DFT results

- N10O2Sc10Zr [No. 12]: r2SCAN bulk modulus B_0 199 GPa